Pt (platinum) (Fm-3m, No. 225), interstitial B at the 60° dislocation with Burgers vector b = 1/2⟨110⟩, b = 1/2⟨110⟩, line direction ⟨110⟩, slip plane (111), defect spacing of 8.3 Å along the line | PBEsol (remark: the same calculation in r2SCAN missed its lab check in other metals) | binding energy to the dislocation (positive if they attract): 0.85 eV
Ta (Im-3m), Al on Ta's site at the 1/2⟨111⟩ screw dislocation, Burgers vector 1/2⟨111⟩, line along ⟨111⟩, one defect per 8.5 Å of line | PBEsol (remark: the same calculation in r2SCAN missed its lab check) | binding energy to the dislocation (positive if they attract): 0.25 eV